MgZnO2 in space group Pmc2₁ doped to 1.3×10²¹ cm⁻³ with Ce on the Zn sublattice (6.25% of sites), ordered alloy, periodically repeated neutral dopants, lattice constants fixed at the undoped r2SCAN values, no SOC by HSE06 on r²SCAN geometries (remark: not checked against measurements) => mean energy of the minority-spin Ce f level in the conduction band (above the valence band edge) 7.26 eV, bottom of the minority-spin Ce f level in the conduction band (above the valence band edge) 7.06 eV, top of the minority-spin Ce f level in the conduction band (above the valence band edge) 7.40 eV, filling of the minority-spin Ce f level in the conduction band 0.0 %, share on Ce of the minority-spin Ce f level in the conduction band 56 %